Calculated properties

At the r2SCANh level, CsAuO (Cmcm) shows a theoretical Eg^dir of 2.657 eV.